| formula | theory | remark | E_ads (vs. isolated atom, negative = bound) [eV] |
|---|---|---|---|
| N adatom on Cu(111) | GGA-PBEsol | not checked against measurements | -4.120 |
| single Co adatom on one pseudomorphic layer of Ni grown on Ru(0001) | GGA-PBEsol | the same calculation in r2SCAN+rVV10 missed its lab check on metal adatoms; it's partly embedded in the top layer; the added element's arrangement is assumed | -4.540 |
| a single Ta adatom on Ti(0001) | RPBE | the same calculation in r2SCAN+rVV10 missed its lab check on metal adatoms | -5.524 |
| single W adatom on a pseudomorphic Nb bilayer on W(110) | GGA-PBEsol | the same calculation in r2SCAN+rVV10 missed its lab check on metal adatoms; the added element's arrangement is assumed | -6.199 |
| a single Mo adatom on one layer of pseudomorphic Nb on Ta(110) | r²SCAN+rVV10 | this method missed its lab check on metal adatoms; the added element's arrangement is assumed | -4.307 |
| single Mo atom adsorbed on clean RuAl(110) | r²SCAN+rVV10 | this method missed its lab check on metal adatoms; the slab's magnetism may be an artefact | -4.520 |
| single Cu adatom on Co(0001) with Mo in a quarter of its top layer | RPBE | the same calculation in r2SCAN+rVV10 missed its lab check on metal adatoms; the added element's arrangement is assumed | -2.780 |
| Cr adatom on Mo(110) | GGA-PBEsol | the same calculation in r2SCAN+rVV10 missed its lab check on metal adatoms; functionals disagree on its spin | -3.441 |